Q: What does RPBE give for the fcc Cu(001) / fcc Rh(001) junction (listed from the bottom up, coherent, strained by up to 3.1%, close-packed rows parallel) (remark: the same calculation in r2SCAN missed its lab check; an idealized interface)?
A: The W_adh, Rh on Cu is 3.27 J m⁻².

Q: What does rev-vdW-DF2 with HSE06 band edges give for C on As's site in In3AlAs4 in P-43m (an ordered alloy, with the pure elements as reservoirs) (remark: not checked against measurements)?
A: The midgap formation energy is 2.52 eV and the defect charge state q (E_F at midgap) is -1 e.

Q: What does optB88-vdW//rev-vdW-DF2 give for the surface reaction AlH3(ads) + ScBr3(ads) → AlH3Br(ads) + ScBr2(ads) on Al/Sc-terminated Al3Sc(111) (remark: this method puts whole depositions too far uphill)?
A: The Δ_rE for separately adsorbed species is 1.13 eV.

Q: What does DFT (PBEsol) give for (Zn, Ge)-codoped w-AlN with Zn on 8.33% and Ge on 8.33% of cation sites (stress-free, one quasi-random Al40Zn4Ge4N48 cell) (remark: the same calculation in r2SCAN+rVV10 missed its lab check)?
A: The electromechanical coupling factor kt² is 6.1 %.

Q: What does rev-vdW-DF2 on r²SCAN+rVV10 geometries give for one Sn atom on a free-standing 1H-WSe2 monolayer with a top-bottom Se vacancy pair at the closest possible separation (remark: the same calculation in r2SCAN+rVV10 missed its lab check)?
A: The binding energy at the most stable site, relative to the free atom (positive = bound) is 2.83 eV, the E_TS (through-sheet penetration, free atom = 0) is 0.25 eV, the energy of the lowest-energy site referenced to the adatom on the pristine sheet is -1.86 eV and the transition-state energy for passing through the sheet, relative to an adatom on the pristine sheet is 1.22 eV.

Q: What does rev-vdW-DF2//r²SCAN+rVV10 give for the reaction MoCl5 → MoCl4* + Cl* at a full inhibitor layer of aniline (bound by aniline → C6H6N* + H*; 2.7 per nm²) on NiSi(010) (bare, space group Pnma, shortest axis b) (1.13 nm² cell) (remark: not checked against measurements; an unconfirmed saddle; the slab has a lower form)?
A: The saddle-point energy relative to the isolated reactants is -1.85 eV and the energy barrier with respect to the adsorbed state is 0.20 eV.

Q: What does r2SCAN meta-GGA give for an In atom (bonded to 5 O; 3.74 Å from the defect) at interstitial H (charge -1; as H on metal; nearest metals Zn at 1.6 Å, Zn at 2.6 Å, Ga at 2.7 Å, Zn at 3.1 Å and In at 3.1 Å) in low-density amorphous InGaZnO4 (5.24 g/cm³) (remark: not checked against measurements; a learned potential made the glass; usually not the lowest form at this charge; without the cell's charged background, about 0.2 eV higher per unit of positive charge; with the core hole its sign may differ)?
A: The initial-state In 1s core-level binding energy shift relative to the In average in the defect-free film is -0.57 eV and the In 1s binding energy shift in the initial-state approximation, relative to the same atom without the defect is -0.05 eV.

Q: What does HSE06 on r²SCAN+rVV10 geometries give for substitutionally doped TiO2 (α-PbO2 prototype, 8 formula units) with Al occupying 1 of the Ti sites and Cl occupying 1 of the O sites (lowest arrangement found, stress-free) (remark: the same calculation in r2SCAN+rVV10 missed its lab check; these methods wrongly put other TiO2 phases below rutile; the α-PbO2-type cell's phonons weren't tested)?
A: The E_rel (rutile reference) is 17.9 meV per formula unit.

Task: estimate the PBE0-D3(BJ)//ωB97X-D3(BJ) result for the dissociative attachment process e + RhI3 → I⁻ + RhI2 in the gas phase (remark: not checked against measurements; the double hybrid and the other functionals disagree; a ground state's spin is unsure).
Answer: E_th (thermochemical, 0 K) -1.42 eV

Q: What does HSE06 on r²SCAN geometries give for an O atom (bonded to 1 In, 1 Ga and 1 Zn; 2.97 Å from the defect) at interstitial H (charge -1; as a hydroxyl; nearest metals Zn at 2.5 Å, Zn at 2.5 Å, Zn at 2.6 Å, Ga at 2.7 Å and In at 2.8 Å) in amorphous mixed oxide of indium, gallium and zinc in the atomic proportions 1:1:2 (remark: such values missed their lab check; a learned potential made the glass; metals trap two of the electrons, and in HSE06 such forms are almost never as stable as charge +1; includes a lasting rearrangement of the glass)?
A: The ¹⁷O quadrupolar coupling constant C_Q is 5.00 MHz.

Task: estimate the harmonic transition-state theory on optB88-vdW//rev-vdW-DF2 result for Co(tmeda)Cl2* + AlI2* → Co(tmeda)Cl* + AlClI2* on the Al/Co-terminated CoAl(110) surface (tmeda: tetramethylethylenediamine) (remark: the same calculation in rev-vdW-DF2 missed its lab check on barriers; a bond is so stretched that an adsorbate may be little more than its pieces; the barrier may be far too high, as the path may not begin at the reactant's lowest pose; further bonds break past the saddle).
Answer: log₁₀(k_1/s⁻¹), forward step, per site with θ = 1 for each adsorbed reactant, T = 200 °C 3.3, log₁₀(k_1/s⁻¹), forward step, per site with θ = 1 for each adsorbed reactant, T = 300 °C 4.9 and log₁₀(k_1/s⁻¹), forward step, per site with θ = 1 for each adsorbed reactant, T = 400 °C 6.0

Task: estimate the ωB97M-V/SMD//B3LYP-D4 result for the aqueous cleavage of the Si-Si bond of SiH-Si under the dimer of a nine-atom cage cut from Si(100) and capped with H (a cluster model of silicon) by water (3 further explicit waters, in pure water, direct path with no adduct) (remark: this method missed its lab check).
Answer: activation free energy at 25 °C (largest rise from the reactants or any earlier minimum) 128.7 kJ/mol and log10 of the reaction rate per bond in 1/s from the Eyring equation for pure water at 25 °C -9.7

Q: What does PBEsol on HSE06 geometries give for the model's only Si atom bonded to three O and one Si in the Si in a stack of Si4O5N2 on Si(001) (remark: atoms' shifts narrowly missed their lab check; one small model of the interface; the frozen core made Si's shifts 12% too large in test molecules)?
A: The initial-state Si 2p binding-energy shift (relative to the mean line inside the Si) is 0.66 eV.

Q: What does r2SCAN meta-GGA give for orthorhombic LuCoGe2 in Cmcm (r2SCAN structure, axes a < c < b)?
A: The specific Sharvin conductance, (111) plane is 0.676 ×10¹⁵ S/m².

Task: estimate the HSE06 ΔSCF on r²SCAN+rVV10 geometries result for an Al atom (bonded to 3 C, and to 3 O of the surface) of intact adsorbed AlMe3 on clean α-Al2O3(0001) slab (coverage 0.73 per nm²) (remark: not checked against measurements; at best metastable, as a reacted form is lower).
Answer: ΔBE(Al 2p3/2) vs. Al bonded to 3 C in AlMe3(g) 0.52 eV

Q: What does transition-state theory on rev-vdW-DF2//r²SCAN+rVV10 give for trichloro(cyclopentadienyl)hafnium adsorbed on a full inhibitor layer of acetylacetone (enol) (bound by Hacac + NH2* → C5H7O2* + NH3; 3.4 per nm²), less one molecule per cell, on amorphous Si3N4 with surface densities of 4.3 NH2 and 4.3 NH per nm² (1.16 nm² cell) (remark: not checked against measurements; one patch of a glass that a learned potential made; the slab has a lower form; with estimated vibrations)?
A: The activation energy of non-dissociative desorption at 250 °C (Arrhenius) is 0.89 eV, the base-10 logarithm of the rate constant for desorption of the intact molecule in s⁻¹ at 150 °C is 10.0 and the base-10 logarithm of the rate constant for desorption of the intact molecule in s⁻¹ at 250 °C is 12.1.

Task: estimate the LAK + Boltzmann transport with a constant mean free path result for hexagonal YIr3B2 in P6/mmm (r2SCAN structure) (remark: the same calculation in r2SCAN missed its lab check; so anisotropic that a polycrystal's value can lie far from the mean).
Answer: ordinary Hall effect (OHE) coefficient in a weak a-axis magnetic field at 295 K (negative for electrons) 2.03 ×10⁻¹⁰ m³/C, 295 K low-field ordinary Hall coefficient (B along c, electrons negative, holes positive) -3.58 ×10⁻¹⁰ m³/C and directional mean of the ordinary Hall coefficient for ω_cτ ≪ 1 at 295 K (R_H < 0 for electrons) 0.157 ×10⁻¹⁰ m³/C

Q: What does transition-state theory on ωB97M-V//r²SCAN+rVV10 give for the reaction O-H* + Hf(OiPr)4 → O-Hf(OiPr)3* + iPrOH (Hf(OiPr)4 = tetraisopropoxohafnium) at a full inhibitor layer of (dimethylamino)trimethylsilane (bound by SiMe3(NMe2) + H* → SiC3H9* + C2H7N; 2.8 per nm²), less one molecule per cell, on amorphous SiO2 with 4.1 OH per nm² (1.45 nm² cell, gas at 10 Pa) (remark: not checked against measurements; one patch of a glass that a learned potential made; the slab has a lower form; with estimated vibrations)?
A: The Arrhenius-form activation energy for release of the gaseous product from the surface at 250 °C is 1.02 eV and the log10 k_des (k_des in s⁻¹) for the gaseous product at 250 °C is 7.8.

Task: estimate the r²SCAN-D4//ωB97X-D3(BJ) result for gaseous SeOCl2 (name: dichlorooxoselenium) (remark: this method's mean absolute error is over its lab check's limit).
Answer: AEA 2.90 eV

Q: What does scalar-relativistic ωB97M-V give for a neutral Fe atom interacting with a neutral Tc atom in vacuum (lowest electronic state found, relative to the separate atoms) (remark: not checked against measurements)?
A: The interatomic potential at 1.2 Å is 33.22 eV, the interatomic potential at 1.3 Å is 18.46 eV, the interatomic potential at 1.4 Å is 9.936 eV, the interatomic potential at 1.5 Å is 5.319 eV, the interatomic potential at 1.6 Å is 3.026 eV and the interatomic potential at 1.8 Å is 1.158 eV.

Task: estimate the DFT (PBEsol) result for wurtzite-type Al0.75Sc0.25N with gadolinium substituted on 16.7% of the cation sites (stress-free, one quasi-random Al28Sc12Gd8N48 cell, uniform polarization reversal through the layered hexagonal structure).
Answer: c-axis spontaneous polarization, half the polarization change on switching 100.7 μC/cm2

Task: estimate the r²SCAN+rVV10 result for the reaction P=O + HF → P(F)-OH of one molecule with one P=O bond in phosphosilicate glass with one P to eight Si (modelled as Si32P4O74) (at one 1.45 Å bond picked for a low transition state, with the attacked P bonded to 4 O, and the double bond's O to 1 P) (remark: barely checked against measurements; the glass is a bond-switching model; other bonds change too; probably about 0.2 eV too low, to judge by coupled cluster on molecules; the highest of 2 saddles).
Answer: transition state energy E_TS (referenced to the free gas and pristine glass) -0.05 eV and ΔE‡ relative to the molecule's lowest minimum beside the bond 0.63 eV

Q: What does r²SCAN ΔSCF on r²SCAN+rVV10 geometries give for a surface O atom (bonded to 3 Hf, and to Si of the adsorbate; 0.2 Å below the adsorbate-free surface's top heavy atom) beside reacted Si2Cl6 (split into Cl4Si2 (on Hf and O) and 2 × Cl (on Hf)) on bare (-111) surface of monoclinic HfO2 (coverage 0.76 per nm²) (remark: its lab check passed, but had no case like this; other products may be lower)?
A: The O 1s XPS binding energy referred to the vacuum level of the surface before adsorption and calibrated to a single measured peak is 537.36 eV, the O 1s CLS relative to the substrate component is 1.88 eV, the O 1s CLS in the initial-state approximation, relative to the substrate peak is 1.41 eV and the O 1s XPS shift due to final-state effects, measured from the substrate's own peak is 0.47 eV.

Q: What does LAK + defect scattering theory give for off-center N_Ti in orthorhombic TiSi2 (titanium disilicide) in Fddd (with a the shortest axis and c the longest) (remark: not checked against measurements)?
A: The isotropic average of the dilute-limit defect resistivity per at.% is 27.3 μΩ cm per at.%.